Simulation summary

Hf3ScN4 (Pm-3m) was studied in r2SCAN, where its formation enthalpy equals -2.09 eV/atom.
Within PBE, monoclinic Ti3CoSi4 (Pm) (remark: doubtful: it includes the strain energy of another functional's geometry) is found to have a formation enthalpy of -0.55 eV/atom.
Within LDA, Mg2AuAg (Fm-3m) is found to have a formation enthalpy of -0.47 eV/atom.
Within PBEsol, orthorhombic RuCoIrTiSi8 (Pmm2) is found to have a formation enthalpy of -0.46 eV/atom.
trigonal Co3NiSiPb (P3m1) was studied in PBEsol, where its formation enthalpy equals 0.05 eV/atom.
Within PET-MAD-S 1.6 (machine-learned potential), tetragonal MgZn4Se2Te3 (I-4m2) is found to have a formation enthalpy of -0.81 eV/atom.
trigonal In2TeSe (P3m1) was studied in PET-OMAD-S+D3(BJ) (machine-learned potential), where its formation enthalpy equals -0.30 eV/atom.
Within MACE-MPA-0 (machine-learned potential), Ba10InAl10Sb (Pmm2) is found to have a formation enthalpy of -0.35 eV/atom.
Within MACE-MPA-0 (machine-learned potential), hexagonal NdCoAuSi3 (P-6m2) (remark: not the ground state) is found to have a formation enthalpy of -0.38 eV/atom.
InGaPAs (Pmm2) was studied in PBE, where its formation enthalpy equals -0.28 eV/atom.
hexagonal Ti3C2Al (P63/mmc) was studied in r2SCAN, where its formation enthalpy equals -0.93 eV/atom.
Within r2SCAN, Mo2S3Se (P-6m2) (P-6m2 order with 20% unlike pairs) (remark: doubtful: it includes the strain energy of another functional's geometry) is found to have a formation enthalpy of -0.90 eV/atom.
Within PBE, rhombohedral PbSi4CGe4 (R3m) is found to have a formation enthalpy of 0.40 eV/atom.
cubic RuSi (F-43m) was studied in PBEsol, where its formation enthalpy equals 0.37 eV/atom. Measurements on RuSi (phase not stated) find a formation enthalpy of -84.5 kJ/mol (298 K).
pilsenite (Bi4Te3) (R-3m) was studied in r2SCAN (remark: doubtful: it includes the strain energy of another functional's geometry), where its formation enthalpy equals -0.19 eV/atom.
CsAu2Cl3 (Cmcm) was studied in PBE, where its formation enthalpy equals -0.72 eV/atom.
Within r2SCAN, orthorhombic CoRu3Si8 (Cmmm) (remark: doubtful: it includes the strain energy of another functional's geometry) is found to have a formation enthalpy of -0.29 eV/atom.
Within PBEsol, orthorhombic RuNbO4 (Cmmm) is found to have a formation enthalpy of -1.92 eV/atom.
Within WC, cubic TaNiSi (F-43m) is found to have a formation enthalpy of -0.37 eV/atom.
trigonal WMo2N3 (P-3m1) was studied in BLYP (remark: doubtful: it includes the strain energy of another functional's geometry), where its formation enthalpy equals -0.19 eV/atom.
rutile-type TeO2 was studied in PBEsol, where its formation enthalpy equals -0.92 eV/atom. In the lab, TeO2 (P41212) shows a formation enthalpy of -77.69 kcal/mol (298 K).
cubic VFeNiGe (F-43m) was studied in SevenNet-l3i5 (machine-learned potential), where its formation enthalpy equals -0.19 eV/atom.
Within MS2, trigonal Hg3STe2 (P3m1) (remark: doubtful: it includes the strain energy of another functional's geometry) is found to have a formation enthalpy of -0.15 eV/atom.
Within PET-MAD-S 1.6 (machine-learned potential), InSbSeTe2 (Imm2) is found to have a formation enthalpy of -0.14 eV/atom.
Within LDA, rhombohedral ScSb3Se4Te2 (R3m) (remark: doubtful: it includes the strain energy of another functional's geometry) is found to have a formation enthalpy of -0.59 eV/atom.
Within LDA, orthorhombic Li2GeO3 (Cmc21) (remark: doubtful: it includes the strain energy of another functional's geometry) is found to have a formation enthalpy of -2.20 eV/atom.
Within PBE+D3(BJ), orthorhombic GeSiAs2Cl2 (Pmm2) is found to have a formation enthalpy of -0.03 eV/atom.
Within r2SCAN+rVV10, monoclinic ZrWO5 (C2) (C2 ordering) is found to have a formation enthalpy of -2.86 eV/atom.
hexagonal Ti2TaAlC2 (P63/mmc) was studied in LDA (remark: doubtful: it includes the strain energy of another functional's geometry), where its formation enthalpy equals -0.82 eV/atom.
Within PBEsol+D3(BJ), Cd2AsF (P-6m2) (remark: doubtful: it includes the strain energy of another functional's geometry) is found to have a formation enthalpy of -0.64 eV/atom.
Within PBEsol, tetragonal AlHf2NbO8 (I-4) is found to have a formation enthalpy of -3.19 eV/atom.
Within LDA, Ba2TiNbO6 (P4/mmm) (remark: doubtful: it includes the strain energy of another functional's geometry) is found to have a formation enthalpy of -3.40 eV/atom.